Simulation summary

We ran r2SCAN on HSE06 geometries on a Pt-for-Ge substitution (Pt(Ge)) in rutile germanium dioxide (charge +1, spin 1/2, about D2h symmetry, nucleus: Ge with 6 O at 1.85 to 1.92 Å, 2.94 Å from the atom with the most spin, mean of 2 alike) (remark: the sign means little, as η is near 1) and found that its germanium-73 quadrupole coupling constant (QCC) is 19.4 MHz.